Computed values

[HSE06] VGaO3(110) in Cmcm, 9.0 Å thick film (remark: not the ground state; doubtful: the cell's symmetry or starting geometry may have kept it from a lower structure): magnetization M = 0.27 μ_B/atom
[PBEsol] Co3CSn in R-3m: magnetization M = 0.27 μ_B/atom
[r²SCAN] Hf5Mn4Ga(110) in P4/mmm, 8.9 Å thick film: magnetization M = 0.98 μ_B/atom
[LDA] TiCo2Sn(110) in P4/mmm, 6.5 Å thick film: magnetization M = 0.00 μ_B/atom
[LDA] CsNiBr3(11-20) in P63/mmc, 14.8 Å thick film: magnetization M = 0.40 μ_B/atom
[HSE06] MnPt4Zn3 in Pmmm: magnetization M = 0.60 μ_B/atom
[r²SCAN] Fe4CoPt2Ni(110) in P4mm, 3.8 Å thick film: magnetization M = 2.01 μ_B/atom
[PBEsol+SOC] Rh2CoAl(110) in Fm-3m, 6.3 Å thick film: magnetization M = 0.75 μ_B/atom
[PBEsol] Fe3Co3Ni in Fmm2: magnetization M = 1.81 μ_B/atom
[BEEF-vdW] Fe2Co5Ni2Si(110) in P4/mmm, 6.9 Å thick film: magnetization M = 1.33 μ_B/atom
[r2SCAN+rVV10] NiAgCu3(11-20) in R3m, 7.8 Å thick film: magnetization M = 0.11 μ_B/atom
[HSE12] RbCrI3 in C2/m: magnetization M = 0.80 μ_B/atom
[HSEsol] PtNi8(100) in I4/mmm, 7.5 Å thick film (remark: doubtful: the cells may be in different spin or electronic states, so their differences needn't come from the stated change): magnetization M = 0.82 μ_B/atom
[HSEsol] Ru4FeGa5 in P4/mmm, (110) surface, 4.2 Å film: magnetization M = 0.61 μ_B/atom
[rVV10] MnCoTe2 in P-4m2, sheet, 2 layers (remark: doubtful): magnetization M = 0.51 μ_B/atom
[PBEsol] wolframite-type FeVO4(001) in P2/c, 7.1 Å thick film (remark: not the ground state): magnetization M = 0.83 μ_B/atom